{"formula": "B2CN2", "sg": "Pmn21", "xc": "hybrid DFT (HSE06)", "heat of formation [eV per atom]": -0.94}
{"formula": "BaLa2Si2S2", "sg": "R-3m", "xc": "DFT (r2SCAN)", "heat of formation [eV per atom]": -1.70}